Task: estimate the PET-MAD (a learned potential) result for a Σ13(320) grain boundary in Mo with B at interstitial sites 1 and 3.
Answer: segregation energy per defect -2.37 eV, specific grain-boundary energy -0.431 J m⁻² and grain boundary excess volume 0.394 Å

Task: estimate the r2SCAN (VASP, relaxed) result for substitutional B on Si site 1 of plane 3, with 4 Si nearest neighbors, in sample 11 of an amorphous Ti0.50Si0.50 contact to Si.
Answer: E_seg relative to the bulk -0.663 eV, electron Schottky barrier shift Δφ_Bn 0.290 eV and V_doped − V_undoped -11.9 Å^3

Q: What does DFT (r2SCAN) give for substitutional As on Si site 3 (2 Ti, 2 Ge and 2 Si neighbors) in plane 1 of the amorphous Ti0.33(Si,Ge)0.67/Si0.5Ge0.5 interface (sample 4)?
A: The V_doped − V_undoped is 2.73 Å^3, the residual energy following removal of the dopant impurity is 0.00079 eV and the abs(ΔV) remaining after removal of the dopant is 0.18 Å^3.

Q: What does r2SCAN (our DFT code, relaxing) give for Co Σ11(113) GB + N_i (site 1) + Si_Co (tight site) in a ×2 cell?
A: The segregation energy per defect is -0.259 eV, the specific grain-boundary energy is 0.147 J m⁻² and the grain boundary excess volume is 0.798 Å.

Task: estimate the a tunnelling model on r2SCAN (VASP, relaxed) result for the B dopant occupying Si site 7 in the film of an a-Ti0.33(Si,Ge)0.67-on-Si0.5Ge0.5 contact (coordination 4 Ti + 2 Ge + 2 Si, sample 4).
Answer: log₁₀(ρ_c in Ω·cm²) -8.90

Task: estimate the OrbMol (a learned potential, on PBE0 structures) result for the σ-bond insertion of SiCl(CH3) into H3Si–Cl.
Answer: binding energy of the pre-reaction complex 19.51 kJ/mol, ΔE‡_ins 10.21 kJ/mol and reaction energy ΔE -184.45 kJ/mol

Q: What does DFT (r2SCAN) give for a Σ27(115) grain boundary in Cu with S for its tight atom, in a 2-fold cell?
A: The segregation energy per defect is -0.362 eV and the grain boundary excess volume is 0.580 Å.

Task: estimate the PET-MAD (a learned potential) result for the Ru (10-11) GB with O at both interstitial site 1 and the large-volume substitutional site.
Answer: segregation energy per defect -1.44 eV, specific grain-boundary energy -3.10 J m⁻² and grain boundary excess volume 1.40 Å